DFT (PBEsol) run on thortveitite-type Ca₂As₂O₇, Sn replacing As, 1 out of 6 finished: total magnetic moment per cell = 1 Bohr magnetons, largest on-site spin moment = 0.387 Bohr magnetons
r2SCAN+rVV10 run on ferroelectric LiNbO₃ (R3c, No. 161), Lu replacing Nb, 1 out of 8 finished: total magnetic moment per cell = 2 Bohr magnetons, largest on-site spin moment = 0.735 Bohr magnetons
r2SCAN meta-GGA run on wurtzstannite Cu₂ZnSnS₄, I replacing S (site 3 of 3), 1 out of 16 (remark: doubtful: two programs disagree under PBEsol) finished: total magnetic moment per cell = 0.926 Bohr magnetons
SCAN+rVV10 run on AgAlSe₂ (P4̄m2, No. 115), neutral Ag-on-Se antisite defect, 32-site supercell finished: total magnetic moment per cell = 1 Bohr magnetons, largest on-site spin moment = 0.098 Bohr magnetons
DFT (PBEsol) run on naquite (FeSi), Ti replacing Fe, 6.25% Ti doping finished: total magnetic moment per cell = 2 Bohr magnetons, largest on-site spin moment = 0.402 Bohr magnetons
DFT (PBEsol) run on PbC₂N₂S₂ (C2/c, No. 15), neutral N-on-C antisite defect, 28-site supercell finished: total magnetic moment per cell = 1 Bohr magnetons, largest on-site spin moment = 0.179 Bohr magnetons
HSE06 hybrid DFT run on CrAu₁₂In₃ (P4/mmm, No. 123), neutral interstitial O atom, 32-site supercell finished: total magnetic moment per cell = 8.295 Bohr magnetons, largest on-site spin moment = 4.071 Bohr magnetons
HLE16 run on cubic CaSiO₃ perovskite, vanadium replacing Si, 1 out of 8 finished: total magnetic moment per cell = 1 Bohr magnetons, largest on-site spin moment = 1.260 Bohr magnetons
SCAN+rVV10 run on Sc₂Ga₂GeO₈ (C2/m, No. 12), neutral Sc self-interstitial, 26-site supercell finished: total magnetic moment per cell = 1 Bohr magnetons, largest on-site spin moment = 0.269 Bohr magnetons
TASK run on Li4NpO5 (I4/m), neutral H interstitial, 30-atom cell finished: total magnetic moment per cell = 4 Bohr magnetons, largest on-site spin moment = 2.158 Bohr magnetons
DFT (PBEsol) run on Na₂NiSnO₄ (P2/m, No. 10), neutral Na vacancy (site 2 of 2), 32-site supercell finished: total magnetic moment per cell = 7 Bohr magnetons, largest on-site spin moment = 1.461 Bohr magnetons
TASK run on Cs₂LiMnH₆ (P3̄m1, No. 164), O replacing H, 16.7% O doping finished: total magnetic moment per cell = 3 Bohr magnetons, largest on-site spin moment = 3.064 Bohr magnetons
DFT (PBEsol) run on ordered Sc₀.₅In₀.₃₇₅Al₀.₁₂₅N (Pmm2, No. 25), C replacing N (site 3 of 6), 1 out of 16 (remark: doubtful) finished: total magnetic moment per cell = 0.099 Bohr magnetons, largest on-site spin moment = 0.016 Bohr magnetons
r2SCAN+D3(BJ) run on ordered Hf₀.₂₅Zr₀.₇₅S₁.₅Se₀.₅ (Cm, No. 8), Bi replacing Se (site 1 of 2), 12.5% Bi doping (remark: doubtful: the moment doesn't fit the electron count, so bands are partly filled on this k-mesh) finished: total magnetic moment per cell = 0.667 Bohr magnetons, largest on-site spin moment = 0.226 Bohr magnetons
r2SCAN meta-GGA run on Ca₂LaNbO₆ (Pc, No. 7), Hf replacing Nb, 1 out of 4 finished: total magnetic moment per cell = 1 Bohr magnetons, largest on-site spin moment = 0.153 Bohr magnetons
DFT (PBEsol) run on H₆PNO₄ (I4̄2d, No. 122), Si replacing N, 1 out of 4 finished: total magnetic moment per cell = 1 Bohr magnetons, largest on-site spin moment = 0.096 Bohr magnetons
r2SCAN meta-GGA run on K₄CdBi₂ (R3̄m, No. 166), neutral Bi vacancy, 28-site supercell (remark: doubtful) finished: total magnetic moment per cell = 0.000 Bohr magnetons, largest on-site spin moment = 0.000 Bohr magnetons
r2SCAN meta-GGA run on La₃TaO₇ (P1̄, No. 2), N replacing O (site 6 of 7), 1 out of 28 finished: total magnetic moment per cell = 1 Bohr magnetons
r2SCAN meta-GGA run on MgCdZn₄S₆ (R3m, No. 160), In replacing Cd, 1 out of 4 (remark: doubtful: the moment doesn't fit the electron count, so bands are partly filled on this k-mesh) finished: total magnetic moment per cell = 0.778 Bohr magnetons, largest on-site spin moment = 0.175 Bohr magnetons
r2SCAN meta-GGA run on pyrite PtN₂, Nb replacing Pt, 1 out of 8 finished: total magnetic moment per cell = 0.999 Bohr magnetons, largest on-site spin moment = 0.710 Bohr magnetons
r2SCAN meta-GGA run on CaAl2O4 (P21/m), C substituting for O (site 3 of 4), 12.5% C finished: total magnetic moment per cell = 2 Bohr magnetons, largest on-site spin moment = 1.091 Bohr magnetons
DFT (PBEsol) run on La2Y3LuO9 (P3m1), neutral Y vacancy (site 3 of 3), 45-atom cell finished: total magnetic moment per cell = 3 Bohr magnetons, largest on-site spin moment = 0.213 Bohr magnetons
DFT-LDA run on perovskite BaSnO₃, Sc replacing Sn, 1 out of 8 (remark: doubtful) finished: total magnetic moment per cell = 0.004 Bohr magnetons, largest on-site spin moment = 0.000 Bohr magnetons
r2SCAN meta-GGA run on LuGe₂TaO₈ (I4̄, No. 82), neutral Ge vacancy (site 2 of 2), 24-site supercell finished: total magnetic moment per cell = 4 Bohr magnetons, largest on-site spin moment = 0.765 Bohr magnetons
DFT (PBEsol) run on sulphotsumoite (Bi₃Te₂S), Ta replacing Bi (next to 3 Bi), 1 out of 18 (remark: doubtful) finished: total magnetic moment per cell = 0.396 Bohr magnetons, largest on-site spin moment = 0.239 Bohr magnetons
DFT (PBEsol) run on wolframite NiWO₄, Cl replacing O (next to 1 Ni and 2 W), 1 out of 16 (remark: not the ground state) finished: total magnetic moment per cell = 7 Bohr magnetons, largest on-site spin moment = 1.444 Bohr magnetons
PBEsol+SOC run on Y₂ZrO₅ (C2/c, No. 15), N replacing O (site 3 of 3), 1 out of 20 finished: total magnetic moment per cell = 1 Bohr magnetons, largest on-site spin moment = 0.503 Bohr magnetons, largest orbital moment magnitude on any atom = 0.001 Bohr magnetons
r2SCAN meta-GGA run on SrSnO₃ (Imma, No. 74), Ir replacing Sn, 1 out of 6 finished: total magnetic moment per cell = 1 Bohr magnetons, largest on-site spin moment = 0.664 Bohr magnetons
r2SCAN meta-GGA run on Ge₃Zr₂TiO₉ (P3, No. 143), B replacing Ge (site 2 of 3), 1 out of 9 finished: total magnetic moment per cell = 1 Bohr magnetons, largest on-site spin moment = 0.232 Bohr magnetons
DFT (PBEsol) run on CaZnPH (P63mc), neutral H vacancy, 32-atom cell finished: total magnetic moment per cell = 0.930 Bohr magnetons, largest on-site spin moment = 0.086 Bohr magnetons
r2SCAN meta-GGA run on CaTiF₆ (R3̄, No. 148), Ta replacing Ti, 1 out of 4 (remark: doubtful) finished: total magnetic moment per cell = 1 Bohr magnetons
HSE12 run on CoCuAl₄ (P3m1, No. 156), neutral Al vacancy (next to 12 Al), 24-site supercell (remark: doubtful) finished: total magnetic moment per cell = 7.444 Bohr magnetons